| Formula | Space group | Case | experimental value | Method | Result |
|---|---|---|---|---|---|
| MgZn3O4 | Amm2 | -3.6% uniaxial strain along [010] | - | PBEsol | strain energy Es 5.910 meV atom⁻¹; longitudinal stress in uniaxial tension (+) or compression (−) -4.375 GPa |
| orthorhombic perovskite BaTiO3 | - | +4.5% [100] uniaxial strain | BaTiO3 (P4mm): band gap = 3.2 eV (undoped) | HSE06 | computed electronic band gap 3.50 eV |
| Rb3K3Ag2O2 | No. 115 | - | - | PBEsol | computed electronic band gap 0.20 eV |
| Ge5Si3 | P3m1 | - | - | PBE | a 3.978 Å; unit-cell parameter c 13.05 Å; density ρ 4.154 g/cm^3; mean NN distance 2.426 Å; shortest Si–neighbor distance in the first coordination shell 2.414 Å; distance from silicon to the furthest atom in its first coordination sphere 2.437 Å |